Calculated properties

compound & system & functional & remark & result \\
\hline
OH-terminated a-MoO$_3$ (4.1 OH/nm²) as a model for molybdenum native oxide & dichlorobis(cyclopentadienyl)hafnium adsorbed, 1.46 nm² of surface per supercell & r2SCAN+rVV10 & one patch of a glass that a learned potential made & shortest distance from the molecule's Hf to the surface's O 2.27 Å; shortest distance from the molecule's Cl to the surface's H 2.05 Å; Δd$_{max}$(Hf–Cl)/d$_0$ upon adsorption 10 %; net Bader charge of the adsorbed molecule 0.20 e \\
amorphous SiO2 with 4.1 OH per nm² & tetrakis(dimethylamido)hafnium adsorbed on a full inhibitor layer of benzotriazole (bound by benzotriazole + OH* → C6H4N3* + H2O; 2.1 per nm²), less one molecule per cell,, 1.45 nm² cell & r2SCAN+rVV10 & one patch of a glass that a learned potential made; the reference layer relaxed to a lower form; the slab has a lower form & shortest distance from the molecule's Hf to the surface's O 2.37 Å; z-position of the precursor Hf relative to the top heavy atom of the undisturbed layer -0.2 Å; net Bader charge of the adsorbed molecule 0.03 e \\